Computed values

Formula	Space group	Case	Functional	Calculated band gap [eV]	measured
tetragonal perovskite BaTiO3	-	(001)-plane biaxial strain: +0.75%	DFT (PBEsol)	1.75	unstrained BaTiO3 (P4mm): band gap 3.1 eV (single crystal)
intermetallic LiCaSn2	F-43m, cubic	-	DFT (PBEsol)	0.00	-